VPtS2Te2 (P2/m) by rev-vdW-DF2 -> density of states within about 0.2 eV of the Fermi level 0.471 states/eV per atom, spin polarisation near the Fermi level 43.07 %, largest spin moment on one atom 1.400 μB
Ru2Pt3Ag3 (No. 25) by PBEsol -> density of states within about 0.2 eV of the Fermi level 1.282 states/eV per atom, spin polarisation near the Fermi level -14.09 %, largest spin moment on one atom 1.111 μB
CaPt2GaPb (No. 129), -1.6% biaxial strain parallel to (001) by LAK -> density of states within about 0.2 eV of the Fermi level 0.445 states/eV per atom
ScPt2Ga (No. 63) by PBEsol -> density of states within about 0.2 eV of the Fermi level 0.451 states/eV per atom, shear modulus (Hill average) 52.95 GPa, Young's modulus (Hill average) 143.4 GPa, Poisson's ratio (Hill average) 0.355, longitudinal speed of sound in a polycrystal 4.267 km/s, transverse speed of sound in a polycrystal 2.026 km/s
PtCuPTe2 (No. 36) by OFR2 -> density of states within about 0.2 eV of the Fermi level 0.234 states/eV per atom
Co7Pd (No. 187) by PBEsol -> density of states within about 0.2 eV of the Fermi level 0.836 states/eV per atom, spin polarisation near the Fermi level -61.96 %, largest spin moment on one atom 1.710 μB
Zr4N5 (I4/m), +0.8% biaxial strain in the (001) plane by PBEsol -> density of states within about 0.2 eV of the Fermi level 0.194 states/eV per atom, energy relative to the unstrained cell 1.624 meV/atom, mean in-plane stress, positive in tension 2.658 GPa
iron diboride (No. 166) by rMS-RPBEl -> density of states within about 0.2 eV of the Fermi level 0.573 states/eV per atom
MoNi4 (I4/m), +1.5% uniaxial strain along [110], other dimensions held by SCAN+rVV10 -> density of states within about 0.2 eV of the Fermi level 0.982 states/eV per atom
UCo5Si3 (No. 123) by HSE03 -> density of states within about 0.2 eV of the Fermi level 0.372 states/eV per atom, spin polarisation near the Fermi level -0.93 %, largest spin moment on one atom 2.072 μB
Ag6InGe (No. 69) by r2SCAN -> density of states within about 0.2 eV of the Fermi level 0.289 states/eV per atom
Ta2Ni2Zn3 (C2/m) by PBEsol -> density of states within about 0.2 eV of the Fermi level 0.591 states/eV per atom